First-principles data

| Formula | Symmetry | Method | Atomic volume [Å³ per atom] |
|---|---|---|---|
| Sr2TiZrS6 | P4/mmm | MACE-MPA-0 (machine-learned potential) | 23.7 |